The (110) surface of NbRh2Al3 (P4/mmm) (6.2 Å film) was studied in DFT (PBEsol), where its calculated bandgap energy equals 0.00 eV.
Mg3Al (Fmmm) was studied in r2SCAN meta-GGA, where its calculated bandgap energy equals 0.00 eV.
A slab cut parallel to the (110) plane of Ba2ZnIn (thickness ~14 Å, Ca replacing the outermost Ba atoms) was studied in HSE03, where its calculated bandgap energy equals 0.00 eV.
Within DFT (PBEsol), Hf2TiO6 (P42/mnm) is found to have a calculated bandgap energy of 2.69 eV.
CaGa2P2O7 (R32) was studied in DD-r2SCANH, where its calculated bandgap energy equals 6.54 eV.
a (11-20)-oriented SrGe2 surface (R-3m) (8.2 Å slab) was studied in PBEsol+D3(BJ) (remark: doubtful: the gap is so narrow that the bands may be crossed or inverted), where its calculated bandgap energy equals 0.04 eV.
NaTlO2 (I41/amd) was studied in HSE06 hybrid DFT, where its calculated bandgap energy equals 1.74 eV.
Within LC-ωPBE, Hf3ZrMn4Rh4Ge4 (P-43m) is found to have a calculated bandgap energy of 4.86 eV.
Zr3Ni4Ge4 (Immm) was studied in vdW-DF3-opt1, where its calculated bandgap energy equals 0.00 eV.
Al2BP2As (I-4m2) was studied in r2SCAN meta-GGA, where its calculated bandgap energy equals 1.01 eV.
Within HSE06 hybrid DFT, PtVMoSe6 (Cm) is found to have a calculated bandgap energy of 0.00 eV.
Within BLYP, Ti3IrO (Cmcm) is found to have a calculated bandgap energy of 0.00 eV.
Mg2Cd2S2TeSe (Pm) was studied in QSGW, where its calculated bandgap energy equals 3.02 eV.
A slab cut parallel to the (100) plane of SrPt2ZnGe (≈9-Å-thick layer with the outermost Pt substituted by Pd, indices in the ordered crystal's lattice basis) was studied in r2SCAN meta-GGA, where its calculated bandgap energy equals 0.00 eV.
a (110)-oriented LaYRuCu surface (F-43m) (7.3 Å slab) was studied in HSEsol+SOC, where its calculated bandgap energy equals 0.00 eV.
TiSe3 (P21/m) was studied in r2SCAN+D3(BJ), where its calculated bandgap energy equals 0.18 eV.